First-principles data

Zr2InAl (P4/mmm, No. 123), (100) biaxial strain, ε = -1% by LDA -> density of states N(E) averaged over approximately EF ± 0.2 eV 0.712 states/eV per atom, mean Fermi speed 3.906 10⁵ m/s, elastic strain energy 2.278 meV per atom, mean in-plane stress (negative in compression) -2.000 GPa